Simulation summary

tetragonal cobalt monoselenide [P4/nmm, no. 129]
functional: DFT-r2SCAN
maximum magnetic moment on an individual atom: 1.66 μ_B
volume magnetization μ_0M: 0.00 T
modulus of the electron spin polarization P(E_F): 0.0 %
ferromagnetic stabilization energy relative to the lowest competing magnetic order: -72.6 meV per magnetic atom

silver hexachlororhenate(IV) [I4/m, no. 87]
functional: r2SCAN+rVV10
computed bandgap energy: 1.07 eV

SrLa4ON4 [Immm, no. 71]
functional: DFT-HSE06
total magnetic moment per atom: 0.00 μB per atom

ScMoIBr5 [Pmma, no. 51]
functional: r2SCAN+U+rVV10
density ρ: 4.31 g/cm³
energy above the convex hull of competing phases: 45 meV atom⁻¹

ScSeBr [Pmmn]
functional: DFT-r2SCAN
clamped-ion permittivity ε_∞ computed with the r2SCAN functional: 5.80

CsMn2AsPo [P4/mmm, no. 123]
functional: r2SCAN+rVV10
V/N: 29.8 Å³/atom

TiVBr2Cl2 [P2/c], transition: Néel
functional: r2SCAN+U+rVV10 fit to orders, Monte Carlo
T_N (fit to magnetic configurations): 167 K

Ba2InBS5 [Cm, no. 8]
functional: DFT-r2SCAN
V/N: 26.6 Å³/atom

KCu3RuSe4 [P2]
functional: DFT-HSE06
computed bandgap energy: 0.00 eV

Ac2CoTiO6 [C2/m, no. 12]
functional: r2SCAN+U
total magnetic moment per atom: 0.00 μB per atom

ZnAlPSe [Pmn21, no. 31]
functional: DFT-r2SCAN
E_f: -0.72 eV per atom

MoFe3GaAl [P4/nmm, no. 129]
functional: DFT-r2SCAN
density ρ: 7.73 g/cm³
energy above the convex hull of competing phases: 130 meV atom⁻¹
E_coh: 4.41 eV per atom
electronic density of states at the Fermi level N(E_F): 0.61 per eV per atom

Mn3NiSi4 [R3, no. 146]
functional: DFT-r2SCAN
maximum magnetic moment on an individual atom: 1.85 μ_B
volume magnetization μ_0M: 0.66 T
modulus of the electron spin polarization P(E_F): 73 %
ferromagnetic stabilization energy relative to the lowest competing magnetic order: 11 meV per magnetic atom

Li3Cr5O8 [Pm, no. 6]
functional: r2SCAN+U
total magnetic moment per atom: 0.19 μB per atom

LaYCoAlO6 [Pc, no. 7]
functional: r2SCAN+U
E_f: -3.12 eV per atom

CsTlCl2 [Fm-3m, no. 225]
functional: r2SCAN+rVV10
density ρ: 5.52 g/cm³
energy above the convex hull of competing phases: 27 meV atom⁻¹
E_coh: 3.19 eV per atom